Task: estimate the r²SCAN result for WPr$_2$N$_4$ (space group Fddd).
Answer: CBM effective mass 0.36 m₀

Task: estimate the r²SCAN result for Ba4LaRu3O12 (space group C2/m).
Answer: effective mass of electrons along the crystallographic b axis 1.7 m₀, effective electron mass at 8° to the c direction 9.4 m₀ and conduction-band effective mass 8° off the bc-plane normal 40 m₀

Task: estimate the r²SCAN result for GaRh$_5$Ta$_4$ (space group Pmmm).
Answer: principal EFG component V$_{zz}$ at the Ga site 6.10 ×10²¹ V/m², EFG asymmetry (Ga) 0.50, Ga quadrupolar coupling magnitude 25.2 MHz and max. NQR freq. (Ga) 13.1 MHz

Q: What does r2SCAN+U+rVV10 give for titanium dibromide (TiBr$_2$) (space group P$\bar{3}$m1)?
A: The spacing between the uppermost valence band and the next one of like spin is 0.00 eV.